Computed values

- gahnite (zinc aluminate), V(O)⁰: r2SCAN with the RPA's correction V_O formation energy (RPA-corrected) 6.48 eV
- cubic Mg3NiO4 (Pm-3m), V(O)⁰: r2SCAN+U with the RPA's correction V_O formation energy (RPA-corrected) 5.75 eV
- double perovskite DyO6SbSr2, V(O)⁰: r2SCAN with the RPA's correction V_O formation energy (RPA-corrected) 4.92 eV
- orthorhombic IrNiO4 (Cmmm), V(O)⁰: r2SCAN with the RPA's correction V_O formation energy (RPA-corrected) 2.44 eV
- monoclinic hafnium pyroarsenate (C2), V(O)⁰: r2SCAN with the RPA's correction V_O formation energy (RPA-corrected) 2.76 eV
- cristobalite-type boron arsenate (I-4), V(O)⁰: r2SCAN with the RPA's correction V_O formation energy (RPA-corrected) 2.94 eV
- rhombohedral B2BiO6Sc (R-3), V(O)⁰: r2SCAN with the RPA's correction V_O formation energy (RPA-corrected) 6.13 eV
- MgSn(BO3)2 (R-3), neutral O vacancy: r2SCAN with the RPA's correction V_O formation energy (RPA-corrected) 5.88 eV